Simulation summary

La on Ni's site in amorphous Ni50Ta50, mean over sites by DFT (r2SCAN) (remark: a learned potential made the glass) => QTAIM charge of La 0.52 e, volume enclosed by the zero-flux surfaces around La 18.6 Å³, magnetic moment on La 0 Bohr magnetons, distance from La to its nearest neighbor 2.50 Å
hexagonal Re (rhenium) in No. 194, substitutional lanthanum (LaRe) by DFT (r2SCAN) => q$_{Bader}$(La) 0.77 e, magnetic moment on the La atom 0 Bohr magnetons, trace of the relaxation volume tensor 11.1 Å³, shortest lanthanum-rhenium distance 2.87 Å
La-for-Ru substitution in amorphous Ru$_{70}$Ta$_{30}$, average over sites by DFT (r2SCAN) (remark: a learned potential made the glass) => QTAIM charge of La 0.99 e, volume enclosed by the zero-flux surfaces around La 17.6 Å³, magnetic moment on La 0 Bohr magnetons, distance from La to its nearest neighbor 2.59 Å
cubic NiAl (nickel monoaluminide) in No. 221, lanthanum at the nickel position (LaNi) by DFT (r2SCAN) => q$_{Bader}$(La) 0.48 e, magnetic moment on the La atom 0 Bohr magnetons, trace of the relaxation volume tensor 27.4 Å³, shortest lanthanum-aluminum distance 2.78 Å, shortest lanthanum-nickel distance 2.87 Å
an extra La atom in amorphous Ta39Al14N47, relaxed from the largest voids, mean over sites by DFT (r2SCAN) (remark: a learned potential made the glass) => La Bader charge at the local minimum 1.63 e, Bader atomic volume of La in the relaxed resting position 18.0 Å³, magnetic moment of La at rest 0 Bohr magnetons, separation of the lanthanum atom from its closest neighbor in the relaxed state 2.43 Å
La-for-W substitution in amorphous W$_{50}$Si$_{20}$N$_{30}$, average over sites by DFT (r2SCAN) (remark: a learned potential made the glass) => QTAIM charge of La 1.43 e, volume enclosed by the zero-flux surfaces around La 17.8 Å³, magnetic moment on La 0 Bohr magnetons, distance from La to its nearest neighbor 2.33 Å
cubic ScAl in No. 221, lanthanum at the scandium position (LaSc) by DFT (r2SCAN) => q$_{Bader}$(La) 0.74 e, magnetic moment on the La atom 0 Bohr magnetons, trace of the relaxation volume tensor 16.7 Å³, shortest lanthanum-aluminum distance 3.09 Å, shortest lanthanum-scandium distance 3.37 Å